Computed values

formula & space group & case & theory & remark & result \\
\hline
tetragonal SrTiO3 & I4/mcm & Ir on Ti's site, charge +1, spin 1, about C1 symmetry, nucleus: Sr with 12 O at 2.64 to 2.87 Å, 3.4 Å from the atom with the most spin & PBEsol on HSE06 geometries & some of the distortion may be the host's own; the sign means little, as η is near 1 & nuclear quadrupole coupling constant of ⁸⁷Sr -7.80 MHz \\
Al(C2H5)(acac) adsorbed on Al-terminated Ni2Al3(10-11) & - & acac: acetylacetonate & rev-vdW-DF2 & - & minimum Al(ads)-Al(surf) bond distance 2.74 Å; smallest bond length between C of the adsorbate and Al of the surface 2.14 Å; smallest bond length between O of the adsorbate and Al of the surface 1.87 Å; Al–C bond length in the adsorbate 1.97 Å; longest C-C bond length in the adsorbate 1.54 Å; longest intra-adsorbate Al-O bond length 1.92 Å \\
gas-phase protolysis Cu(acac)2 + CH3CH(CH3)OH → Cu(CH3CH(CH3)O)(acac) + Hacac & - & Hacac: acetylacetone (enol), acac: acetylacetonate & ωB97X-D3(BJ) & - & length of the newly formed Cu–O bond in the first product 1.77 Å; first-product Mayer bond order for the newly created Cu–O bond 0.98; q$_{Hirshfeld}$(Cu) in product 1 0.62 e; r(H–O) for the bond formed in the second product 1.01 Å; H–O Mayer bond order in the second product (new bond) 0.86 \\
hydroxylated hexagonal La2O3(0001), with 10.0 OH per nm² & - & etch step *La + *OH + HF(g) → *La-F + H2O(g) (HF turning OH into H2O), lateral cell size: 1.20 nm² & rev-vdW-DF2//r2SCAN+rVV10 & not checked against measurements; a better way to the gas may need less; the surface has many forms, and lower ones may exist; the surface is metastable, as it has a lower form & desorption energy E$_{des}$ of the volatile product 0.57 eV \\